Calculated properties

crystal; space group; system; method; result
Ca3Fe2Zr2SiO12; I41/acd; -; HSE06, on the structure from r2SCAN; optical dielectric constant 3.76
Ta3Ir4Al intermetallic; P4/mmm; -; r²SCAN; formation energy -0.77 eV atom⁻¹
Y3Pt; Pnma; -; r²SCAN; "largest atomic magnetic moment 0.06 μB; volume magnetization μ0M 0.06 T; unsigned degree of spin polarisation at EF 16 %; E(lowest non-FM order) − E(FM) 8 meV per magnetic atom"
indium gallium nitride InGa2N3; Cmc21; -; DD-RSH-CAM with spin-orbit coupling; computed electronic band gap 2.42 eV
Si8Te7Se; R3m; -; r2SCAN+rVV10; V/N 24.5 Å^3/atom
TiGeO4; Cmmm; -; r²SCAN; V/N 9.9 Å^3/atom
LuGeO3Cl; C2/m; -; HSE; V/N 14.0 Å^3/atom
hafnium titanium antimonide HfTiSb; Pnma; (210) face; r²SCAN; WF 3.88 eV